{"formula": "Ru₇Co", "sg": "Amm2, No. 38", "case": "under uniaxial strain of +1% in the [001] direction", "xc": "LDA", "density of states within about 0.2 eV of the Fermi level [states/eV per atom]": 0.948}
{"formula": "MnZn", "sg": "Pm-3m, No. 221", "xc": "BLYP", "density of states within about 0.2 eV of the Fermi level [states/eV per atom]": 0.622, "mean Fermi velocity [10⁵ m/s]": 3.034, "spin polarisation near the Fermi level [%]": -6.26, "largest spin moment on one atom [μB]": 3.029, "measured": "Mn0.50Zn0.50 (alloy, β1, CsCl type, Pm-3m): ordered moment 3.4 μB (for Mn, canted, total Mn moment, neutron diffraction)"}
{"formula": "PbTi₂ZrO₆", "sg": "I-42m, No. 121", "xc": "PBE", "density of states within about 0.2 eV of the Fermi level [states/eV per atom]": 0.537, "spin polarisation near the Fermi level [%]": 36.92, "largest spin moment on one atom [μB]": 0.371}
{"formula": "Ta₂TiW₂C₅", "sg": "C2/m, No. 12", "xc": "PBEsol", "density of states within about 0.2 eV of the Fermi level [states/eV per atom]": 0.342}